Calculated properties

formula & space group & case & functional & remark & result \\
\hline
cubic boron nitride & - & Cu substituting for B, q = -1, S = 1/2, n_def = 1 × 10²⁰ cm⁻³, no scattering by free electrons or holes & r2SCAN + T-matrix and Boltzmann transport & this method missed its lab check on dopants that give free carriers; leaves out scattering by the defect's spin or reorientation; rough, as its electronic state depends on the k-points; the force constants are rough & lattice thermal conductivity at 300 K (with only the defect's mass change) 366 W/(m K) \\
4H-silicon carbide & - & Cu substituting for Si, 4H phase, 1×10²⁰ cm⁻³ defects on Si h sites, charge state -2, 1 unpaired spin each, without free-carrier scattering, orientationally averaged & HSE06 (partly with r2SCAN force constants) + T-matrix and Boltzmann transport & the same calculation in r2SCAN missed its lab check on dopants that give free carriers; the defect's scattering is probably a little low; leaves out scattering by the defect's spin or reorientation; rough, as its electronic state depends on the k-points & lattice thermal conductivity at 300 K (free paths limited by boundaries to 20 nm) 23.6 W/(m K); lattice thermal conductivity at 300 K (free paths limited by boundaries to 100 nm) 46.0 W/(m K); lattice thermal conductivity at 300 K (free paths limited by boundaries to 1000 nm) 74.7 W/(m K) \\
α-gallium(III) oxide & #167 & Mg substituting for Ga, q = +1, defect density 1×10²⁰ cm⁻³, without phonon-carrier scattering & HSE06 (partly with r2SCAN force constants) + T-matrix and Boltzmann transport & the same calculation in r2SCAN missed its lab check on dopants that give free carriers; the defect's scattering is probably a little low & lattice thermal conductivity at 300 K (perpendicular to c) 12.2 W/(m K); lattice thermal conductivity at 300 K (along c) 13.5 W/(m K) \\
zincite (zinc(II) oxide) & - & Fe interstitial, 1 × 10^20 defects per cm^3, each with charge +2 and 4 unpaired electrons, no scattering by free carriers, mean over crystal directions & HSE06 (partly with r2SCAN force constants) + T-matrix and Boltzmann transport & the same calculation in r2SCAN missed its lab check on dopants that give free carriers; the defect's scattering is probably a little low; leaves out scattering by the defect's spin or reorientation & lattice thermal conductivity at 300 K (with only the defect's force-constant change, as if it had no mass) 29.0 W/(m K) \\